Calculated properties

| Formula | Space group | Theory | Remark | Result |
|---|---|---|---|---|
| rhombohedral SnMoS4 | R3m | optB88-vdW | - | volume 21 Å^3/atom |
| tetragonal ordered Mg0.5Cd0.25Hg0.25Se | I-4 | HISS+SOC | without LO-TO splitting | highest phonon wavenumber at q = 0 (without LO–TO splitting) 294 cm⁻¹ |